formula & space group & system & functional & remark & result \\
\hline
amorphous phase of In-Ga-Zn-O with 4:2:3 cation stoichiometry & - & metal atom (of those within 4 Å) whose 1s level changes most at an O vacancy (charge +2) & r2SCAN ΔSCF & not checked against measurements; a learned potential made the glass; some sites aren't minima in HSE06; some sites include a lasting rearrangement of the glass & 1σ spread of the Zn 2p core-level binding-energy shift over 11 sites where that atom is Zn 0.37 eV \\
the gas-phase dissociation NbO(NH2)3⁻ → NbO(NH2)2 + NH2⁻ & - & - & ωB97M-V//ωB97X-D3(BJ) & not checked against measurements & dissociation energy D_0 3.45 eV \\
gaseous SbOCl2 & - & name: dichlorooxoantimony & binary-encounter-Bethe (BEB) theory on Hartree-Fock orbitals with an ωB97M-V threshold & not checked against measurements & electron-impact ionisation rate coefficient for Maxwellian electrons at kT = 2 eV 1.7e-16 m³/s; electron-impact ionisation rate coefficient for Maxwellian electrons at kT = 3 eV 1.7e-15 m³/s; electron-impact ionisation rate coefficient for Maxwellian electrons at kT = 5 eV 1.3e-14 m³/s; electron-impact ionisation rate coefficient for Maxwellian electrons at kT = 10 eV 7.2e-14 m³/s \\
Cu(111) (clean surface) & - & reaction CH3O3S* + H2 → MeSO3H + H* at a full inhibitor layer of methanesulfonic acid (bound by MeSO3H → CH3SO3* + ½ H2; 5.4 per nm²), slab cell with a surface area of 1.48 nm² & rev-vdW-DF2//r2SCAN+rVV10 & r2SCAN+rVV10 missed its lab check on layers' densities and losses & activation barrier from the adsorbed state 0.53 eV; saddle-point energy relative to the isolated reactants 0.65 eV; reaction energy before product desorption, relative to the separated reactants -0.34 eV; overall energy change of reaction from isolated reactants to isolated products 0.42 eV; product desorption energy 0.77 eV \\
amorphous phase of In-Ga-Zn-O with 2:1:3 cation stoichiometry & - & O atom (bonded to 1 In and 3 Zn; 2.90 Å from the defect) at an O vacancy holding one H (charge -1; as H on metal; the missing O was bonded to 2 In and 2 Zn; nearest metals Zn at 1.9 Å, In at 1.9 Å, Zn at 2.3 Å, In at 2.6 Å and Zn at 3.7 Å) & DFT-r2SCAN & not checked against measurements; a learned potential made the glass; it may ionize in a larger cell; metals trap two of the electrons, and in HSE06 such forms are almost never as stable as charge +1; without the cell's charged background, about 0.2 eV higher per unit of positive charge; with the core hole its sign may differ & O 1s XPS binding energy shift (initial-state approximation) referenced to the mean of all O sites in the defect-free film -0.38 eV; initial-state contribution to the O 1s binding energy shift, referenced to the same atom with no defect present -0.12 eV \\
Ta & P4$_{2}$/mnm & Ru in an interstitial position & DFT-r2SCAN & - & atomic magnetic moment of ruthenium 0.0 μ_B; defect relaxation volume 17.6 Å³; d$_{min}$(Ru-Ta) 2.40 Å \\
amorphous SiO2 with one OH group to six Si (modelled as Si36O75H6) & - & one H2 molecule, at one cell's bottleneck, in a ring of 9 Si and 9 O atoms, centred 1.98 Å from the nearest atom of the undisturbed glass, closest contact H to H 2.04 Å, at the transition state & r2SCAN+rVV10 & the glass is a bond-switching model & atoms-in-molecules (AIM) net molecular charge 0.01 e; internuclear distance of the molecule's bond 0.737 Å; Δr$_{max}$ of the host atoms 0.25 Å; strain energy of the glass network 0.12 eV \\
the gas-phase dissociation SiEt2Cl⁺ → SiEtCl⁺ + C2H5 & - & - & ωB97M-V//ωB97X-D3(BJ) & not checked against measurements & dissociation energy D_0 4.09 eV \\
reaction W(N(CH3)2)2* → W(CH3NCH2)(N(CH3)2)* + H* on Si-terminated tetragonal WSi2(112) & - & - & harmonic transition-state theory on RPBE//rev-vdW-DF2 & - & log10 k$_{fwd}$ (s⁻¹) at 200 °C 6.8; log10 k$_{fwd}$ (s⁻¹) at 300 °C 8.0; log10 k$_{fwd}$ (s⁻¹) at 400 °C 8.9; common logarithm of the rate constant of the back reaction in s⁻¹ per site, at 300 °C and unit coverages 3.3 \\
amorphous Al$_{2}$O$_{3}$ surface bearing 7.2 OH groups per nm² & - & tetrakis(dimethylamido)molybdenum adsorbed on a full inhibitor layer of (dimethylamino)trimethylsilane (bound by SiMe3(NMe2) + H* → SiC3H9* + C2H7N; 2.7 per nm²), less one molecule per cell,, slab cell with a surface area of 1.11 nm² & transition-state theory on optB88-vdW//r2SCAN+rVV10 & not checked against measurements; one patch of a glass that a learned potential made; the slab has a lower form; with estimated vibrations & Arrhenius activation energy for molecular desorption (250 °C) 1.07 eV; log10 of the first-order rate constant for molecular desorption in s⁻¹ at 150 °C 5.9; log10 of the first-order rate constant for molecular desorption in s⁻¹ at 250 °C 8.3; log10 of the first-order rate constant for molecular desorption in s⁻¹ at 350 °C 10.0 \\
β-Si$_{3}$N$_{4}$ & - & Mg-vacancy pair (Mg$_{Si}$–V$_{N}$), charge -2, spin 1/2, on the N site with 3 Si at a mean 1.73 Å, about Cs symmetry, nucleus: Mg with 3 N at 1.99 to 2.00 Å, part of the defect, 2.72 Å from the atom with the most spin & DFT-HSE06 & - & C$_{Q}$(²⁵Mg) 3.16 MHz; EFG asymmetry parameter η 0.76; spin density integrated over the atom's Voronoi cell 0.082 electrons; integrated s spin density inside the atomic PAW sphere -0.001 electrons; N$_{p}$↑ − N$_{p}$↓ in the atom's PAW sphere 0.006 electrons; integrated d spin density inside the atomic PAW sphere 0.008 electrons \\
vitreous Sc$_{2}$O$_{3}$ & - & one H2O molecule, deepest energy well in a single cell, centered 2.3 Å from the closest atom of the undisturbed matrix, with a closest contact of 1.46 Å between H and O & r2SCAN+rVV10 & not checked against measurements; a learned potential made the glass; for the intact gas, which may also react with the glass & solution energy E$_{sol}$ (gas-phase reference, negative = bound) -0.75 eV; zero-point energy (ZPE) contribution to the energy of solution 0.08 eV \\